DFT results

| compound | symmetry | case | method | nearest-neighbour Na–Cd distance, charge state +1 [Å] |
|---|---|---|---|---|
| zinc-blende CdTe | F-43m | interstitial Na | DD-RSH-CAM | 3.03 |